Calculated properties

Calculations on orthorhombic C1 Hf1 N2 Zr2 (001) (space group Immm) (slab thickness = 9.8 Å) with SevenNet-l3i5 (machine-learned potential) yield a specific surface energy of 1.7 J m⁻².
With HSE06, we obtain for a neutral W vacancy in monoclinic O4 Pb1 W1 (space group C2/c) (24 atoms/cell) a computed HOMO-LUMO gap of 1.496 eV.
Calculations on monoclinic ordered WS1.5Se0.5 (space group Cm) with HSE06@PBE yield a computed direct band gap of 2.026 eV.
Calculations on a neutral Te vacancy (next to 3 Ge and 3 Sb) in trigonal As1 Ge2 Sb1 Te5 (space group P3m1) (36-atom supercell, referenced to the pure elements) with rev-vdW-DF2 yield an E_f of 1.9 eV.
With GGA-PBEsol, we obtain for rhombohedral Ga1 In1 O3 (0001) (space group R-3) (slab thickness = 18.8 Å) an electron affinity (EA) of 4.5 eV.
Calculations on triclinic Hf2 S3 Se4 Sn2 Te1 (space group P1) with GGA-PBEsol yield an electron band mass of 0.57 m0.
With GGA-PBEsol, we obtain for CeNi2GaAs (space group I4mm) (remark: doubtful) a DOS within ~0.2 eV of EF of 1.301 states/eV per atom.
Calculations on I substituting for Te in a sheet of Al2TeSe (1 in 9) with GGA-PBE yield a total magnetization of the cell of 1 Bohr magnetons and a max. atomic spin moment ms of 0.010 Bohr magnetons.
With LDA, we obtain for tetragonal Al2 Co1 Cu1 (space group P4/mmm) a DOS within ~0.2 eV of EF of 0.528 states/eV per atom, a mean magnitude of the group velocity on the Fermi surface of 4.265 10⁵ m/s and a max. atomic spin moment ms of 0.000 Bohr magnetons.
Calculations on rhombohedral Ga1 In1 S3 (11-20) (space group R3c) (slab thickness = 9.5 Å) with r²SCAN yield a specific surface energy of 0.4 J m⁻².
With GGA-PBE, we obtain for monoclinic C4 Ta3 Zr1 (010) (space group P21/m) (slab thickness = 6.4 Å) an average nearest-neighbor distance of 2.122 Å, a vertical distance between the film's topmost and bottommost nuclei of 4.828 Å and a shortest interatomic distance of 2.050 Å.
Calculations on Sb substituting for Ge (site 1 of 5) in SnGe (space group Cm) (1 in 15) with r²SCAN yield a DOS within ~0.4 eV of EF of 0.173 states/eV per atom.
With GGA-PBEsol, we obtain for a neutral W self-interstitial in ReO3-type WO3 (32-site supercell, μ_W at the W-rich limit) an E_f of 4.0 eV.
With SCAN, we obtain for hexagonal C2 N1 Nb3 (space group P6322) (remark: doubtful: it includes the strain energy of another functional's geometry) a formation energy of -0.8 eV atom⁻¹.
With GGA-PBE, we obtain for a P substitutional on Sn (next to 4 Sn) in trigonal ordered Si0.5Sn0.5 (space group P3m1) (1/12 substitution) a DOS within ~0.4 eV of EF of 0.211 states/eV per atom.
With HSE06, we obtain for a Sn substitutional on Ti in trigonal ordered Hf0.5Ti0.5S2 (space group P-3m1) (1/4 substitution) a computed HOMO-LUMO gap of 0.357 eV.
Calculations on cubic Co1 Nb1 Pb1 (space group F-43m) with LDA yield a computed band-gap energy of 1.0 eV.
Calculations on trigonal Cl6 Ni1 Rb2 Zn1 (space group P-3m1) with r²SCAN yield a net magnetic moment μ of 0.2 μ_B/atom.
Calculations on rhombohedral ordered Mg0.5Hg0.5S (11-20) (space group R3m) (slab thickness = 4.1 Å) with revPBE yield an IP of 6.1 eV.
Calculations on trigonal Al1 Ga1 N1 P1 (space group P3m1) with GGA-PBEsol yield a G_VRH of 56.41 GPa, a Young's modulus (Voigt–Reuss–Hill average) of 145.3 GPa, an elastic tensor component C11 of 183.1 GPa, an elastic tensor component C12 of 78.79 GPa, an elastic tensor component C13 of 64.94 GPa and an elastic tensor component C33 of 250.4 GPa.
Calculations on an isolated sheet of In2 Te5 with GGA-PBEsol yield a lattice parameter a of 4.288 Å, a cell length b of 16.21 Å, an average nearest-neighbor distance of 2.801 Å, a vertical distance between the top and bottom atoms of 4.108 Å and an average distance between Te and its 3 nearest neighbours of 2.906 Å.
With PW91, we obtain for tetragonal Cu1 La1 O1 Sb1 (100) (space group P4/nmm) (slab thickness = 6.1 Å) a DOS within ~0.2 eV of EF of 0.138 states/eV per atom.
Calculations on a (110)-oriented surface of cubic diamond (C) (H-capped slab of thickness 5.0 Å) with GGA-PBEsol yield a computed direct band gap of 2.358 eV. In experiments on bulk C (diamond, Fd-3m), the smallest direct gap is 7.4 eV (single crystal, 300 K, type IIa, optical).
With LDA, we obtain for Si-II a DOS within ~0.4 eV of EF of 0.393 states/eV per atom.